Formula	Symmetry	Case	Theory	Result
rhombohedral LaFeO3	R-3c	-	PBEsol+DMFT	largest screened d-shell local moment in the paramagnetic phase 4.636 μ_B; largest instantaneous d-shell magnetic moment 4.669 μ_B
K2NbRuO6	Fm-3m	neutral Ru vacancy, 40-atom cell	PBEsol+DMFT	largest screened d-shell local moment in the paramagnetic phase 1.401 μ_B; largest instantaneous d-shell magnetic moment 2.058 μ_B
Fe2Co2Ni	I4mm	(100) surface, 3.7 Å film	PBEsol+DMFT	largest screened d-shell local moment in the paramagnetic phase 2.508 μ_B; largest instantaneous d-shell magnetic moment 2.744 μ_B
Sc2S3	Fddd	Ni dopant on a Sc site (site 2 of 2), 1 out of 16	PBEsol+DMFT	largest screened d-shell local moment in the paramagnetic phase 0.993 μ_B; largest instantaneous d-shell magnetic moment 1.380 μ_B
HfCo4Ag	F-43m	Al dopant on a Co site, 1 out of 16	PBEsol+DMFT	largest screened d-shell local moment in the paramagnetic phase 0.622 μ_B; largest instantaneous d-shell magnetic moment 1.544 μ_B
PtNi3	I4/mmm	(100) surface, 3.6 Å film	PBEsol+DMFT	largest screened d-shell local moment in the paramagnetic phase 0.810 μ_B; largest instantaneous d-shell magnetic moment 1.058 μ_B; ratio of the quasiparticle effective mass to the band mass 5.638
LaFe2Si	R-3m	(11-20) surface plane, 8.1 Å thick layer	PBEsol+DMFT	largest screened d-shell local moment in the paramagnetic phase 1.812 μ_B; largest instantaneous d-shell magnetic moment 2.333 μ_B; ratio of the quasiparticle effective mass to the band mass 3.468
CrNbCN	R3m	(11-20) surface, 4.6 Å film	PBEsol+DMFT	largest screened d-shell local moment in the paramagnetic phase 0.715 μ_B; largest instantaneous d-shell magnetic moment 2.087 μ_B; ratio of the quasiparticle effective mass to the band mass 1.499
IrPt2	-	(10-10) film, about 12 Å thick ({211} on the underlying cubic axes), with Pd for the outermost Pt	PBEsol+DMFT	largest screened d-shell local moment in the paramagnetic phase 0.066 μ_B; largest instantaneous d-shell magnetic moment 0.744 μ_B; ratio of the quasiparticle effective mass to the band mass 1.015
CaRu2O6	P-31m	-	PBEsol+DMFT	largest screened d-shell local moment in the paramagnetic phase 0.882 μ_B; largest instantaneous d-shell magnetic moment 1.897 μ_B
zinc-blende MgSe	-	Cr dopant on a Mg site, doped with 6.25% chromium	PBEsol+DMFT	largest screened d-shell local moment in the paramagnetic phase 3.916 μ_B; largest instantaneous d-shell magnetic moment 3.971 μ_B
AgMnSnSe4	Imma	-	PBEsol+DMFT	largest screened d-shell local moment in the paramagnetic phase 3.235 μ_B; largest instantaneous d-shell magnetic moment 3.475 μ_B
Y2AlCo3	R-3m	-	PBEsol+DMFT	largest screened d-shell local moment in the paramagnetic phase 0.245 μ_B; largest instantaneous d-shell magnetic moment 1.443 μ_B; ratio of the quasiparticle effective mass to the band mass 1.448
Ti3CrPt12	P4/mmm	neutral Pt vacancy (site 3 of 5), 32-atom cell	PBEsol+DMFT	largest screened d-shell local moment in the paramagnetic phase 4.114 μ_B; largest instantaneous d-shell magnetic moment 4.234 μ_B
ordered W0.5Mo0.5AlN2	P3m1	-	PBEsol+DMFT	largest screened d-shell local moment in the paramagnetic phase 0.102 μ_B; largest instantaneous d-shell magnetic moment 1.762 μ_B; ratio of the quasiparticle effective mass to the band mass 1.082
Ta2VO6	P-31m	neutral H interstitial, 27-atom cell	PBEsol+DMFT	largest screened d-shell local moment in the paramagnetic phase 2.961 μ_B; largest instantaneous d-shell magnetic moment 3.048 μ_B
MnSn2	I4/mcm	Ca substituting for Mn, 25% Ca	PBEsol+DMFT	largest screened d-shell local moment in the paramagnetic phase 3.270 μ_B; largest instantaneous d-shell magnetic moment 3.446 μ_B
Nb2RuAl3	P63/mmc	-	PBEsol+DMFT	largest screened d-shell local moment in the paramagnetic phase 0.144 μ_B; largest instantaneous d-shell magnetic moment 1.752 μ_B; ratio of the quasiparticle effective mass to the band mass 1.134
TiHg	P4/mmm	(1 0 1) surface plane, 14.4 Å thick layer	PBEsol+DMFT	largest screened d-shell local moment in the paramagnetic phase 0.933 μ_B; largest instantaneous d-shell magnetic moment 1.940 μ_B; ratio of the quasiparticle effective mass to the band mass 1.758
Ti2CoCu3Al2	Pm	-	PBEsol+DMFT	largest screened d-shell local moment in the paramagnetic phase 0.342 μ_B; largest instantaneous d-shell magnetic moment 1.681 μ_B
NbSn2	I4/mmm	-	PBEsol+DMFT	largest screened d-shell local moment in the paramagnetic phase 0.110 μ_B; largest instantaneous d-shell magnetic moment 1.780 μ_B; ratio of the quasiparticle effective mass to the band mass 1.112
D019 MoCo3	P6_3/mmc	-	PBEsol+DMFT	largest screened d-shell local moment in the paramagnetic phase 0.227 μ_B; largest instantaneous d-shell magnetic moment 1.766 μ_B
Ta2MoCo8Ni	P3m1	neutral missing Co atom (next to 6 Co, 2 Mo, 1 Ni and 3 Ta), 36-atom simulation cell	PBEsol+DMFT	largest screened d-shell local moment in the paramagnetic phase 0.775 μ_B; largest instantaneous d-shell magnetic moment 1.800 μ_B
NiPS	P2_1/c	(0 1 0) surface plane, 8.2 Å thick layer	PBEsol+DMFT	largest screened d-shell local moment in the paramagnetic phase 0.250 μ_B; largest instantaneous d-shell magnetic moment 1.060 μ_B; ratio of the quasiparticle effective mass to the band mass 1.355
TiRuAl2	F-43m	-	PBEsol+DMFT	largest screened d-shell local moment in the paramagnetic phase 0.044 μ_B; largest instantaneous d-shell magnetic moment 1.615 μ_B
Cr9Li2Si16	C2	intermediate defect pair	PBEsol+DMFT	largest screened d-shell local moment in the paramagnetic phase 0.388 μ_B; largest instantaneous d-shell magnetic moment 1.916 μ_B
B20 CoSi	P2_13	Be dopant on a Si site, doped with 25% beryllium	PBEsol+DMFT	largest screened d-shell local moment in the paramagnetic phase 0.195 μ_B; largest instantaneous d-shell magnetic moment 1.292 μ_B
Ti2Fe2RhPtAl2	P-4m2	-	PBEsol+DMFT	largest screened d-shell local moment in the paramagnetic phase 0.649 μ_B; largest instantaneous d-shell magnetic moment 1.755 μ_B
Ti2Pt2In	P4/mbm	-	PBEsol+DMFT	largest screened d-shell local moment in the paramagnetic phase 0.146 μ_B; largest instantaneous d-shell magnetic moment 1.593 μ_B; ratio of the quasiparticle effective mass to the band mass 1.151
MgGeO3 ilmenite	-	Mo dopant on a Mg site, 1 out of 8	PBEsol+DMFT	largest screened d-shell local moment in the paramagnetic phase 1.898 μ_B; largest instantaneous d-shell magnetic moment 2.098 μ_B
Mn2ZrGe2	-	thin film exposing the (100) face, about 8 Å thick, orientation given in the ordered crystal's axes, with iron in place of the outermost manganese	PBEsol+DMFT	largest screened d-shell local moment in the paramagnetic phase 1.563 μ_B; largest instantaneous d-shell magnetic moment 2.421 μ_B; ratio of the quasiparticle effective mass to the band mass 3.034
L21 MnFe2Si	-	Nb dopant on a Si site, 1 out of 8	PBEsol+DMFT	largest screened d-shell local moment in the paramagnetic phase 2.717 μ_B; largest instantaneous d-shell magnetic moment 3.054 μ_B